First-principles data

- wurtzite aluminum nitride(11-20) in #186, 4.7 Å film: LDA (remark: doubtful: it includes the strain energy of another functional's geometry) surface energy 2.62 J/m²